- ThSiSe in I4/mmm, +4.5% shear strain between [110] and [001]: PBEsol (remark: without LO-TO splitting) highest phonon wavenumber at q = 0 (without LO–TO splitting) 308 cm-1